First-principles data

Within HSE06 on r²SCAN geometries, an O atom (bonded to 3 Ga; 3.98 Å from the defect) at an O vacancy (charge +2; the missing O was bonded to 2 Ga and 1 Zn; nearest metals Ga at 2.1 Å, Ga at 2.4 Å, Ga at 2.8 Å, Ga at 3.0 Å and Zn at 3.2 Å) in amorphous mixed oxide of indium, gallium and zinc in the atomic proportions 1:4:1 (remark: such values missed their lab check; a learned potential made the glass) is found to have a ¹⁷O quadrupolar coupling constant C_Q of 5.61 MHz.
Within LAK on r²SCAN geometries, an O atom (bonded to 1 In, 1 Ga and 1 Zn at 1.80 to 2.10 Å) (the lower in coupling of 2 such) in amorphous mixed oxide of indium, gallium and zinc in the atomic proportions 1:1:2 (defect-free, melt-quenched sample 8) (remark: such values missed their lab check; a learned potential made the glass) is found to have a ¹⁷O quadrupolar coupling constant C_Q of 4.16 MHz.
An O atom (bonded to 3 Ga; 2.69 Å from the defect) at an O vacancy holding one H (charge +1; as H on metal; the missing O was bonded to 3 Ga; nearest metals Ga at 1.8 Å, Ga at 2.0 Å, Ga at 2.1 Å, Ga at 3.1 Å and Ga at 3.6 Å) in amorphous In-Ga oxide (In:Ga = 1:5) was studied in LAK on r²SCAN geometries (remark: such values missed their lab check; a learned potential made the glass; the sign means little, as η is near 1), where its ¹⁷O quadrupolar coupling constant C_Q equals 4.01 MHz.
An O atom (bonded to 4 Zn; 3.10 Å from the defect) at interstitial H (charge -1; as a hydroxyl; nearest metals Zn at 2.3 Å, In at 2.4 Å, Zn at 2.5 Å, Zn at 2.6 Å and In at 3.1 Å) in amorphous indium-zinc oxide (1:2 In:Zn) was studied in r2SCAN (remark: such values missed their lab check; a learned potential made the glass; it may ionize in a larger cell; metals trap two of the electrons, and in HSE06 such forms are almost never as stable as charge +1; includes a lasting rearrangement of the glass), where its ¹⁷O quadrupolar coupling constant C_Q equals -2.68 MHz and its quadrupole asymmetry parameter η equals 0.24.
Within HSE06 on r²SCAN geometries, an O atom (bonded to 1 In and 2 Ga; 2.82 Å from the defect) at an O vacancy (charge +2; the missing O was bonded to 2 In and 2 Ga; nearest metals Ga at 2.1 Å, In at 2.3 Å, Ga at 2.4 Å, In at 2.7 Å and Ga at 3.3 Å) in amorphous mixed oxide of indium, gallium and zinc in the atomic proportions 2:3:1 (remark: such values missed their lab check; a learned potential made the glass) is found to have a ¹⁷O quadrupolar coupling constant C_Q of -5.17 MHz.
Within LAK on r²SCAN geometries, an O atom (bonded to 3 Ga; 3.83 Å from the defect) at an O vacancy holding one H (charge -1; as H on metal; the missing O was bonded to 1 In and 2 Ga; nearest metals Ga at 2.0 Å, Ga at 2.2 Å, In at 2.3 Å, In at 2.8 Å and In at 3.5 Å) in amorphous indium-gallium oxide (1:1 In:Ga) (remark: such values missed their lab check; a learned potential made the glass; metals trap two of the electrons, and in HSE06 such forms are almost never as stable as charge +1; includes a lasting rearrangement of the glass) is found to have a ¹⁷O quadrupolar coupling constant C_Q of 3.81 MHz.
Within r2SCAN, an O atom (bonded to 4 In; 1.70 Å from the defect) at interstitial H (charge +1; as a hydroxyl; nearest metals Zn at 2.2 Å, In at 2.6 Å, In at 2.7 Å, In at 2.7 Å and In at 2.9 Å) in amorphous indium-zinc oxide (1:1 In:Zn) (remark: such values missed their lab check; a learned potential made the glass; the sign means little, as η is near 1) is found to have a ¹⁷O quadrupolar coupling constant C_Q of 1.47 MHz and a quadrupole asymmetry parameter η of 0.92.
Within LAK on r²SCAN geometries, an O atom (bonded to 2 In, 1 Ga and 1 Zn; 3.82 Å from the defect) at interstitial H (charge -1; as H on metal; nearest metals In at 1.8 Å, In at 2.3 Å, In at 2.7 Å, In at 3.0 Å and Ga at 3.2 Å) in amorphous mixed oxide of indium, gallium and zinc in the atomic proportions 3:1:1 (remark: such values missed their lab check; a learned potential made the glass; usually not the lowest form at this charge) is found to have a ¹⁷O quadrupolar coupling constant C_Q of 2.89 MHz.
Within HSE06 on r²SCAN geometries, an O atom (bonded to 2 Ga and 1 Zn; 3.71 Å from the defect) at interstitial H (charge -1; as a hydroxyl; nearest metals Zn at 2.3 Å, Ga at 2.4 Å, Ga at 2.5 Å, Zn at 2.6 Å and Ga at 3.3 Å) in amorphous gallium-zinc oxide (2:1 Ga:Zn) (remark: such values missed their lab check; a learned potential made the glass; it may ionize in a larger cell; metals trap two of the electrons) is found to have a ¹⁷O quadrupolar coupling constant C_Q of 4.12 MHz.
Within r2SCAN, an O atom (of a hydroxyl; neighbours Zn at 1.91 Å (which has 4 O), In at 2.16 Å (5 O), In at 2.17 Å (6 O); H at 1.073 Å; 1.07 Å from the defect) at interstitial H (charge +1; as a hydroxyl; nearest metals Zn at 2.4 Å, Zn at 2.5 Å, In at 2.6 Å, In at 2.7 Å and In at 2.7 Å) in amorphous indium-zinc oxide (1:3 In:Zn) (remark: such values missed their lab check; a learned potential made the glass) is found to have a ¹⁷O quadrupolar coupling constant C_Q of 2.22 MHz and a quadrupole asymmetry parameter η of 0.22.
An O atom (bonded to 2 In and 1 Ga; to 3 In and 1 Ga without the defect; 2.38 Å from the defect) at an O vacancy (charge +2; the missing O was bonded to 2 In, 1 Ga and 1 Zn; nearest metals In at 2.0 Å, Ga at 2.1 Å, In at 2.6 Å, Zn at 2.8 Å and Zn at 3.2 Å) in amorphous In-Ga-Zn oxide (In:Ga:Zn = 3:1:2) was studied in r2SCAN (remark: such values missed their lab check; a learned potential made the glass; includes a lasting rearrangement of the glass), where its ¹⁷O quadrupolar coupling constant C_Q equals 2.33 MHz and its quadrupole asymmetry parameter η equals 0.65.
An O atom (bonded to 1 In, 1 Ga and 2 Zn; 2.75 Å from the defect) at interstitial H (charge -1; as a hydroxyl; nearest metals In at 2.4 Å, In at 2.6 Å, Zn at 2.6 Å, Zn at 2.8 Å and Ga at 2.9 Å) in InGaZnO₄ (amorphous, quench rate = 270 K/ps) was studied in r2SCAN (remark: such values missed their lab check; a learned potential made the glass; it may ionize in a larger cell; metals trap two of the electrons, and in HSE06 such forms are almost never as stable as charge +1; includes a lasting rearrangement of the glass), where its ¹⁷O quadrupolar coupling constant C_Q equals -2.47 MHz and its quadrupole asymmetry parameter η equals 0.57.
Within LAK on r²SCAN geometries, an O atom (bonded to 4 In; 3.72 Å from the defect) at interstitial H (charge -1; as a hydroxyl; nearest metals In at 2.7 Å, In at 2.8 Å, In at 2.9 Å, In at 3.2 Å and In at 3.7 Å) in amorphous In2O3 (remark: such values missed their lab check; a learned potential made the glass; metals trap two of the electrons, and in HSE06 such forms are almost never as stable as charge +1) is found to have a ¹⁷O quadrupolar coupling constant C_Q of 1.86 MHz.
An O atom (bonded to 2 In, 1 Ga and 1 Zn; 2.73 Å from the defect) at an O vacancy holding one H (charge +1; as H on metal; the missing O was bonded to 4 In; nearest metals In at 2.1 Å, In at 2.2 Å, In at 2.4 Å, In at 2.7 Å and Zn at 3.0 Å) in amorphous mixed oxide of indium, gallium and zinc in the atomic proportions 2:1:3 was studied in LAK on r²SCAN geometries (remark: such values missed their lab check; a learned potential made the glass), where its ¹⁷O quadrupolar coupling constant C_Q equals 2.71 MHz.
An O atom (bonded to 4 In; 3.74 Å from the defect) at interstitial H (charge -1; as H on metal; nearest metals In at 1.7 Å, Zn at 2.2 Å, Ga at 3.0 Å, In at 3.1 Å and In at 3.5 Å) in amorphous mixed oxide of indium, gallium and zinc in the atomic proportions 10:1:1 was studied in LAK on r²SCAN geometries (remark: such values missed their lab check; a learned potential made the glass; usually not the lowest form at this charge; includes a lasting rearrangement of the glass), where its ¹⁷O quadrupolar coupling constant C_Q equals 2.03 MHz.
Within LAK on r²SCAN geometries, an O atom (bonded to 1 In and 2 Ga; 3.24 Å from the defect) at an O vacancy (charge 0; the missing O was bonded to 1 In and 2 Ga; nearest metals Ga at 1.7 Å, In at 1.8 Å, Ga at 2.4 Å, Ga at 3.4 Å and Ga at 3.4 Å) in amorphous indium-gallium oxide (1:2 In:Ga) (remark: such values missed their lab check; a learned potential made the glass; it may ionize in a larger cell) is found to have a ¹⁷O quadrupolar coupling constant C_Q of 3.88 MHz.
Within HSE06 on r²SCAN geometries, an O atom (bonded to 2 Ga and 1 Zn; 2.77 Å from the defect) at an O vacancy holding two H (charge 0; as two H on metals; the missing O was bonded to 3 Ga; nearest metals Ga at 1.9 Å, Ga at 2.1 Å, Ga at 2.6 Å, Ga at 3.0 Å and Ga at 3.4 Å) in amorphous Ga-Zn oxide (Ga:Zn = 5:1) (remark: such values missed their lab check; a learned potential made the glass; the sign means little, as η is near 1) is found to have a ¹⁷O quadrupolar coupling constant C_Q of -5.49 MHz.
Within r2SCAN, an O atom (bonded to 4 In; 3.63 Å from the defect) at an O vacancy (charge 0; the missing O was bonded to 3 In and 1 Zn; nearest metals In at 1.9 Å, Zn at 1.9 Å, In at 2.1 Å, In at 3.2 Å and Zn at 3.5 Å) in amorphous mixed oxide of indium, gallium and zinc in the atomic proportions 3:2:1 (remark: such values missed their lab check; a learned potential made the glass; it may ionize in a larger cell) is found to have a ¹⁷O quadrupolar coupling constant C_Q of 2.45 MHz and a quadrupole asymmetry parameter η of 0.48.
An O atom (bonded to 3 In and 1 Ga; 3.44 Å from the defect) at interstitial H (charge -1; as a hydroxyl; nearest metals In at 2.6 Å, In at 2.6 Å, In at 2.8 Å, In at 2.9 Å and In at 3.3 Å) in amorphous indium-gallium oxide (2:1 In:Ga) was studied in LAK on r²SCAN geometries (remark: such values missed their lab check; a learned potential made the glass; metals trap two of the electrons, and in HSE06 such forms are almost never as stable as charge +1), where its ¹⁷O quadrupolar coupling constant C_Q equals 2.73 MHz.
Within LAK on r²SCAN geometries, an O atom (bonded to 3 Ga and 1 Zn at 1.89 to 2.15 Å) in amorphous mixed oxide of indium, gallium and zinc in the atomic proportions 1:2:1 (defect-free, melt-quenched sample 7) (remark: such values missed their lab check; a learned potential made the glass) is found to have a ¹⁷O quadrupolar coupling constant C_Q of 3.12 MHz.
An O atom (bonded to 2 In and 1 Ga; to 3 In and 1 Ga without the defect; 2.42 Å from the defect) at an O vacancy holding two H (charge 0; as two H on metals; the missing O was bonded to 1 In, 2 Ga and 1 Zn; nearest metals Ga at 1.7 Å, Zn at 1.8 Å, In at 2.2 Å, Ga at 3.1 Å and In at 3.7 Å) in amorphous mixed oxide of indium, gallium and zinc in the atomic proportions 2:1:1 was studied in LAK on r²SCAN geometries (remark: such values missed their lab check; a learned potential made the glass), where its ¹⁷O quadrupolar coupling constant C_Q equals 5.69 MHz.
Within HSE06 on r²SCAN geometries, an O atom (of a hydroxyl; neighbours Zn at 2.04 Å (which has 4 O), Ga at 2.07 Å (5 O), Zn at 2.31 Å (4 O); H at 0.988 Å; 0.99 Å from the defect) at interstitial H (charge -1; as a hydroxyl; nearest metals Zn at 2.4 Å, Ga at 2.6 Å, Zn at 2.6 Å, Ga at 2.7 Å and Zn at 2.8 Å) in amorphous mixed oxide of indium, gallium and zinc in the atomic proportions 1:1:4 (remark: such values missed their lab check; a learned potential made the glass; the structure isn't a minimum in HSE06; it may ionize in a larger cell; metals trap two of the electrons, and in HSE06 such forms are almost never as stable as charge +1; includes a lasting rearrangement of the glass) is found to have a ¹⁷O quadrupolar coupling constant C_Q of 5.24 MHz and a quadrupole asymmetry parameter η of 0.71.
Within r2SCAN, an O atom (of a hydroxyl; neighbours Zn at 1.99 Å (which has 4 O), Zn at 2.04 Å (4 O), Zn at 2.07 Å (5 O); H at 0.999 Å; 1.0 Å from the defect) at interstitial H (charge +1; as a hydroxyl; nearest metals Zn at 2.3 Å, Zn at 2.4 Å, Zn at 2.6 Å, Zn at 2.7 Å and Zn at 2.8 Å) in amorphous In-Zn oxide (In:Zn = 1:5) (remark: such values missed their lab check; a learned potential made the glass; includes a lasting rearrangement of the glass) is found to have a ¹⁷O quadrupolar coupling constant C_Q of -4.33 MHz and a quadrupole asymmetry parameter η of 0.23.
Within r²SCAN with semicore states, an O atom (bonded to 1 In, 1 Ga and 1 Zn at 1.86 to 2.08 Å) in amorphous mixed oxide of indium, gallium and zinc in the atomic proportions 2:1:2 (defect-free, melt-quenched sample 5) (remark: such values missed their lab check; a learned potential made the glass) is found to have a ¹⁷O quadrupolar coupling constant C_Q of 5.82 MHz.
An O atom (bonded to 4 In; 3.61 Å from the defect) at interstitial H (charge +1; as a hydroxyl; nearest metals Ga at 2.5 Å, In at 2.5 Å, In at 2.6 Å, In at 2.6 Å and In at 3.1 Å) in amorphous In-Ga oxide (In:Ga = 3:1) was studied in LAK on r²SCAN geometries (remark: such values missed their lab check; a learned potential made the glass), where its ¹⁷O quadrupolar coupling constant C_Q equals 2.55 MHz.
Within HSE06 on r²SCAN geometries, an O atom (bonded to 4 Zn; 2.94 Å from the defect) at an O vacancy holding one H (charge +1; as H on metal; the missing O was bonded to 1 Ga and 3 Zn; nearest metals Zn at 1.7 Å, Zn at 2.3 Å, Zn at 2.5 Å, Zn at 2.6 Å and Ga at 3.3 Å) in amorphous gallium-zinc oxide (1:2 Ga:Zn) (remark: such values missed their lab check; a learned potential made the glass; includes a lasting rearrangement of the glass; the sign means little, as η is near 1) is found to have a ¹⁷O quadrupolar coupling constant C_Q of 1.55 MHz.
Within HSE06 on r²SCAN geometries, an O atom (neighbours In at 2.09 Å (which has 4 O), In at 2.14 Å (5 O), In at 2.19 Å (5 O), In at 2.29 Å (6 O); 2.28 Å from the defect) at an O vacancy (charge +2; the missing O was bonded to 4 In; nearest metals In at 2.2 Å, In at 2.4 Å, In at 2.5 Å, In at 2.7 Å and In at 3.6 Å) in amorphous In-Ga-Zn oxide (In:Ga:Zn = 4:1:1) (remark: such values missed their lab check; a learned potential made the glass; the sign means little, as η is near 1) is found to have a ¹⁷O quadrupolar coupling constant C_Q of 2.18 MHz and a quadrupole asymmetry parameter η of 0.99.
Within LAK on r²SCAN geometries, an O atom (bonded to 2 Ga and 1 Zn; to 1 Ga and 2 Zn without the defect; 1.81 Å from the defect) at an O vacancy with one H 2.8 Å away (charge -1; as H on metal; the missing O was bonded to 2 Ga and 1 Zn; the metals nearest to the vacant site are Ga at 1.5 Å, Zn at 1.9 Å, Ga at 2.1 Å, Zn at 3.3 Å and Ga at 3.4 Å) in amorphous gallium-zinc oxide (1:1 Ga:Zn) (remark: such values missed their lab check; a learned potential made the glass; metals trap two of the electrons) is found to have a ¹⁷O quadrupolar coupling constant C_Q of 4.20 MHz.
An O atom (bonded to 3 In and 1 Zn; 3.06 Å from the defect) at interstitial H (charge -1; as a hydroxyl; nearest metals Zn at 2.2 Å, In at 2.3 Å, In at 2.4 Å, In at 2.6 Å and Zn at 2.7 Å) in amorphous indium-zinc oxide (2:1 In:Zn) was studied in r2SCAN (remark: such values missed their lab check; a learned potential made the glass; it may ionize in a larger cell; metals trap two of the electrons, and in HSE06 such forms are almost never as stable as charge +1; includes a lasting rearrangement of the glass; the sign means little, as η is near 1), where its ¹⁷O quadrupolar coupling constant C_Q equals 1.84 MHz and its quadrupole asymmetry parameter η equals 0.96.
Within HSE06 on r²SCAN geometries, an O atom (bonded to 1 In and 3 Zn; to 1 In and 2 Zn without the defect; 2.52 Å from the defect) at an O vacancy (charge +2; the missing O was bonded to 1 In and 3 Zn; nearest metals Zn at 2.2 Å, Zn at 2.2 Å, Zn at 2.3 Å, In at 2.4 Å and Zn at 3.0 Å) in amorphous In-Ga-Zn oxide (In:Ga:Zn = 1:3:6) (remark: such values missed their lab check; a learned potential made the glass; includes a lasting rearrangement of the glass) is found to have a ¹⁷O quadrupolar coupling constant C_Q of 4.95 MHz.
Within r2SCAN, an O atom (bonded to 1 In, 1 Ga and 1 Zn; to 2 In, 1 Ga and 1 Zn without the defect; 3.43 Å from the defect) at two interstitial H from a split H2 (charge 0; as one H on metal and a hydroxyl; the metals nearest to either H are Zn at 1.7 Å, Zn at 1.8 Å, In at 2.7 Å, Zn at 2.7 Å and Zn at 2.7 Å) in amorphous mixed oxide of indium, gallium and zinc in the atomic proportions 5:1:6 (remark: such values missed their lab check; a learned potential made the glass) is found to have a ¹⁷O quadrupolar coupling constant C_Q of 3.78 MHz and a quadrupole asymmetry parameter η of 0.55.
An O atom (bonded to 2 In and 2 Zn; 3.39 Å from the defect) at an O vacancy with one H 2.5 Å away (charge -1; as H on metal; the missing O was bonded to 3 In and 1 Zn; the metals nearest to the vacant site are In at 1.6 Å, In at 1.8 Å, Zn at 2.7 Å, In at 2.7 Å and In at 3.3 Å) in amorphous mixed oxide of indium, gallium and zinc in the atomic proportions 5:1:3 was studied in r2SCAN (remark: such values missed their lab check; a learned potential made the glass; metals trap two of the electrons, and in HSE06 such forms are almost never as stable as charge +1), where its ¹⁷O quadrupolar coupling constant C_Q equals -1.83 MHz and its quadrupole asymmetry parameter η equals 0.76.